Calculated properties

Formula, Symmetry, Method, Remark, Result
Au₃Cu₂Sb, Cmmm, DFT-PBEsol, -, minimum optical phonon frequency ω_min at the Γ point (imaginary modes negative) 36.34 cm^-1
C6H18Cl4P2Si, P21/c, TASK, doubtful, conduction-band effective mass 2.66 mₑ